DFT-r2SCAN predicts that YZn₂Al (space group No. 63) has an E_f of -0.46 eV per atom.
DFT-r2SCAN gives BaBi₇Ti₆O₂₄ (space group No. 1) an E_f of -2.37 eV per atom.
r2SCAN+U predicts that NaSr₃MoO₆ (space group No. 15) has an E_f of -2.71 eV per atom.
r2SCAN+U gives Rb3UF8 (space group I4/mmm) an E_f of -3.46 eV per atom.
r2SCAN+U predicts that Mg₄VO₅ (space group No. 87) has an E_f of -2.85 eV per atom.
DFT-r2SCAN gives CaMg3Pt (space group P21/m) an E_f of -0.49 eV per atom.
DFT-r2SCAN gives MgScGaO₄ (space group No. 74) an E_f of -2.96 eV per atom.
r2SCAN+rVV10 gives As (space group No. 164) an E_f of 0.01 eV per atom. Experiment gives As (yellow) a formation enthalpy of 14.6 kJ/mol (relative to gray arsenic).
DFT-r2SCAN predicts that ZrTiPd4 (space group Cmcm) has an E_f of -0.66 eV per atom.
r2SCAN+rVV10 predicts that Tl2SrZrSe4 (space group P2/m) has an E_f of -1.33 eV per atom.
r2SCAN+rVV10 gives C4H16Cl6N2Sn (space group Pnnm) an E_f of -0.55 eV per atom.
r2SCAN+rVV10 predicts that LiTlThSe₃ (space group No. 63) has an E_f of -1.48 eV per atom.
DFT-r2SCAN gives Cu7Ag (space group P4/mmm) an E_f of 0.05 eV per atom.
DFT-r2SCAN gives Sr₃Pd₄Zn₄ (space group No. 71) an E_f of -0.56 eV per atom.
r2SCAN+rVV10 predicts that SrCaRhGa (space group R3m) has an E_f of -0.50 eV per atom.
DFT-r2SCAN gives LiNbO3-type PbZnO3 (space group R3c) an E_f of -1.22 eV per atom.
r2SCAN+U predicts that FeTi(PO4)2 (space group P1) has an E_f of -2.58 eV per atom.
r2SCAN+rVV10 gives Tl₃Y₃PaS₈ (space group No. 166) an E_f of -1.75 eV per atom.
DFT-r2SCAN predicts that Ca₂Zn₄InGe₃ (space group No. 115) has an E_f of -0.38 eV per atom.
DFT-r2SCAN gives NiCuZn₂ (space group No. 59) an E_f of -0.17 eV per atom.
DFT-r2SCAN predicts that Hf₄V₂Ga₃C₃ (space group No. 15) has an E_f of -0.74 eV per atom.
DFT-r2SCAN predicts that Y₃HgCd₃Ga₂ (space group No. 189) has an E_f of -0.59 eV per atom.
DFT-r2SCAN gives MoMnNi₂ (space group No. 139) an E_f of -0.02 eV per atom.
DFT-r2SCAN predicts that Na₂ZrS₃ (space group No. 12) has an E_f of -1.72 eV per atom.